DFT results

When In at the Ge position (In_Ge) (4-fold site) in AlPt4Sr2Ge3 (P-4m2, No. 115) (1 in 12) is calculated with r2SCAN, the cell parameter a is 4.369 Å, the unit-cell edge length c is 10.38 Å, the average distance from the dopant site to its 4 nearest neighbors is 2.690 Å and the relative change in volume per atom is 1.105 %.